DFT results

formula & symmetry & method & low-frequency dielectric constant \\
\hline
VNbF₆ & P1̄ & r²SCAN+U and HSE06 & 5.4 \\